Computed values

| Crystal | Space group | Case | Theory | Result |
|---|---|---|---|---|
| Pd2CuIn | P4/mmm, No. 123 | Li_Cu, 1 in every 8 substituted | DFT (r2SCAN) | length of lattice vector a 4.070 angstrom; c 3.692 angstrom; mean dopant-site bond length (CN = 12) 2.802 angstrom; ΔV/V (per-atom volumes) 0.274 % |
| NbPd4 | I4/m, No. 87 | - | DFT (r2SCAN) | length of lattice vector a 6.296 angstrom; c 3.847 angstrom |
| Pd2InGa | P6_3/mmc, No. 194 | - | DFT (r2SCAN) | length of lattice vector a 4.181 angstrom; c 9.061 angstrom; volumetric mass density 9.623 g/cm^3; average nearest-neighbor distance 2.616 angstrom; shortest interatomic contact 2.551 angstrom |
| Ca5Ge3O | Fmmm, No. 69 | Ga_Ge (site 3 of 3), 1 in every 12 substituted | DFT-PBEsol | length of lattice vector a 10.83 angstrom; b 10.90 angstrom; c 14.56 angstrom; average distance from the dopant site to its nearest neighbor 2.418 angstrom; ΔV/V (per-atom volumes) 0.377 % |
| Sr2AgO2Br | R-3m, No. 166 | - | hybrid DFT (HSE06) | length of lattice vector a 4.005 angstrom; c 30.17 angstrom; volumetric mass density 4.694 g/cm^3; average nearest-neighbor distance 2.368 angstrom; shortest interatomic contact 2.038 angstrom |
| TiCoNi2 | P4/mmm, No. 123 | Zn_Ni, 1 in every 16 substituted | DFT-PBEsol | length of lattice vector a 3.505 angstrom; c 3.664 angstrom; mean dopant-site bond length (CN = 12) 2.547 angstrom; ΔV/V (per-atom volumes) 0.631 % |
| FeCo2 | P-3m1 | - | DFT (r2SCAN) | length of lattice vector a 3.993 angstrom; c 4.890 angstrom |
| Nb14ZnSn | P4/mmm, No. 123 | - | DFT (r2SCAN) | length of lattice vector a 6.630 angstrom; c 6.570 angstrom |
| VMoO5 (vanadyl molybdate) | P4/n, No. 85 | F_O (1-fold site), 5% F doping | HSE06+D3 | length of lattice vector a 6.695 angstrom; c 4.183 angstrom; average distance from the dopant site to its nearest neighbor 1.935 angstrom; ΔV/V (per-atom volumes) -3.490 % |
| MgLa3Bi5 | P6_3/mcm, No. 193 | Cu_Mg, 1 in every 4 substituted | DFT-PBEsol | length of lattice vector a 9.682 angstrom; c 6.486 angstrom; mean dopant-site bond length (CN = 8) 3.002 angstrom; ΔV/V (per-atom volumes) -0.803 % |
| Ba2Ga3Sn5 | P-4m2 | - | DFT (r2SCAN) | length of lattice vector a 5.244 angstrom; c 10.52 angstrom |
| AgInSeO5 | C2/c, No. 15 | - | DFT (r2SCAN) | length of lattice vector a 7.290 angstrom; b 9.242 angstrom; c 7.349 angstrom |
| In2Ga3Al2N7 | Cm | - | DFT (r2SCAN) | length of lattice vector a 10.81 angstrom; b 3.244 angstrom; c 9.757 angstrom |
| ScCuGa2 | Cmcm, No. 63 | - | DFT (r2SCAN) | length of lattice vector a 4.103 angstrom; b 9.696 angstrom; c 6.380 angstrom |
| H2Cd2O3 | - | freestanding sheet | DFT (r2SCAN) | length of lattice vector a 3.431 angstrom; thickness d from the bottommost to the topmost atom 6.833 angstrom |
| K3Cu2O4 | Cmcm, No. 63 | - | DFT (r2SCAN) | length of lattice vector a 6.087 angstrom; b 8.979 angstrom; c 10.83 angstrom |
| chalcopyrite silver gallium selenide | - | Lu_Ag, 1 in every 8 substituted | DFT (r2SCAN) | length of lattice vector a 6.025 angstrom; c 11.34 angstrom; mean dopant-site bond length (CN = 4) 2.688 angstrom; ΔV/V (per-atom volumes) 3.493 % |
| Cd3S2Te | Cm, No. 8 | Cl_S (site 4 of 4), 1 in every 12 substituted | DFT (r2SCAN) | length of lattice vector a 16.11 angstrom; b 4.358 angstrom; c 10.26 angstrom; mean dopant-site bond length (CN = 4) 2.823 angstrom; ΔV/V (per-atom volumes) 1.918 % |
| SnSSe | Pm | I substituting for S (site 2 of 4), 25% I | r²SCAN+D3(BJ) | length of lattice vector a 6.641 angstrom; b 3.801 angstrom; c 12.65 angstrom; mean dopant-site bond length (CN = 3) 3.069 angstrom; ΔV/V (per-atom volumes) 7.968 % |
| PtPd2Ni5Ge8 | Pm, No. 6 | - | DFT (r2SCAN) | length of lattice vector a 5.511 angstrom; b 6.974 angstrom; c 6.003 angstrom |
| CaSi3 | I4/mmm | Sc substituting for Ca (17-fold site), 1 in 16 | DFT (r2SCAN) | length of lattice vector a 7.198 angstrom; c 11.28 angstrom; mean dopant-site bond length (CN = 17) 3.303 angstrom; ΔV/V (per-atom volumes) -1.375 % |
| La3Pt4Ga4 | C2/m, No. 12 | Au_Pt (6-fold site), 1 in every 12 substituted | DFT (r2SCAN) | length of lattice vector a 8.473 angstrom; b 14.54 angstrom; c 4.245 angstrom; mean dopant-site bond length (CN = 6) 2.729 angstrom; ΔV/V (per-atom volumes) 0.549 % |
| In3GaAl2As6 | Cm, No. 8 | - | DFT (r2SCAN) | length of lattice vector a 13.80 angstrom; b 4.156 angstrom; c 11.79 angstrom |
| LiAg3Cl4 | I-42m, No. 121 | S_Cl, 6.25% S doping | DFT-PBEsol | length of lattice vector a 5.654 angstrom; c 11.49 angstrom; mean dopant-site bond length (CN = 4) 2.368 angstrom; ΔV/V (per-atom volumes) -4.447 % |